Simulation summary

binary-encounter-Bethe (BEB) theory on Hartree-Fock orbitals with an ωB97M-V threshold run on gaseous CrCp, name: (cyclopentadienyl)chromium (remark: not checked against measurements; Hartree-Fock's electronic state may differ from DFT's) finished: ⟨σ_ion v⟩ for Maxwellian electrons at kT_e = 2 eV = 1.7e-15 m³/s, ⟨σ_ion v⟩ for Maxwellian electrons at kT_e = 3 eV = 7.7e-15 m³/s, ⟨σ_ion v⟩ for Maxwellian electrons at kT_e = 5 eV = 3.2e-14 m³/s, ⟨σ_ion v⟩ for Maxwellian electrons at kT_e = 10 eV = 1.2e-13 m³/s